{"formula": "orthorhombic PtRh", "sg": "Pmmn, no. 59", "xc": "PBEsol", "ρ(300 K) [uOhm cm]": 8.5}
{"formula": "orthorhombic LaYGaSn", "sg": "Amm2, no. 38", "xc": "PBEsol", "ρ(300 K) [uOhm cm]": 66.8}
{"formula": "tetragonal MgSc2Cu", "sg": "P4/mmm, no. 123", "xc": "PBEsol", "ρ(300 K) [uOhm cm]": 39.8}
{"formula": "rhombohedral SrPt2Al", "sg": "R-3m, no. 166", "xc": "PBEsol", "ρ(300 K) [uOhm cm]": 12.2}
{"formula": "orthorhombic YCoAl2", "sg": "Cmcm, no. 63", "xc": "PBEsol", "ρ(300 K) [uOhm cm]": 35.9}
{"formula": "cubic TaNiCuZn", "sg": "F-43m, no. 216", "xc": "PBEsol", "ρ(300 K) [uOhm cm]": 34.9}
{"formula": "trigonal W4V2CN5", "sg": "P3m1, no. 156", "xc": "PBEsol", "ρ(300 K) [uOhm cm]": 29.8}
{"formula": "orthorhombic NbMoCo2", "sg": "Cmmm, no. 65", "xc": "r2SCAN", "ρ(300 K) [uOhm cm]": 14.7}
{"formula": "orthorhombic Ti3NbRu4", "sg": "Pmmm, no. 47", "xc": "r2SCAN", "ρ(300 K) [uOhm cm]": 13.7}
{"formula": "tetragonal HfZn", "sg": "P4/mmm, no. 123", "case": "on the lattice of TiZn", "xc": "PBEsol", "ρ(300 K) [uOhm cm]": 12.4}
{"formula": "Mo6GeSi", "sg": "Pm-3", "xc": "r2SCAN", "ρ(300 K) [uOhm cm]": 14.3}
{"formula": "tetragonal HfCuGa5", "sg": "P4/mmm, no. 123", "xc": "PBEsol", "ρ(300 K) [uOhm cm]": 23.7}